DFT results

Formula & Case & Method & Remark & Initial-state O 1s binding-energy shift (relative to its element's mean in the defect-free film) [eV] & Initial-state O 1s binding-energy shift (relative to the same atom without the defect) [eV] \\
\hline
InGaZnO$_4$ with an amorphous structure & O atom (bonded to 1 In and 2 Ga; 3.86 Å from the defect) at an O vacancy holding one H (charge -1; as H on metal; the missing O was bonded to 3 In and 1 Ga; nearest metals In at 2.1 Å, In at 2.3 Å, Ga at 2.4 Å, In at 2.6 Å and Ga at 3.7 Å) & DFT-r2SCAN & not checked against measurements; a learned potential made the glass; metals trap two of the electrons, and in HSE06 such forms are almost never as stable as charge +1; without the cell's charged background, about 0.2 eV higher per unit of positive charge; with the core hole its sign may differ & 0.13 & 0.01 \\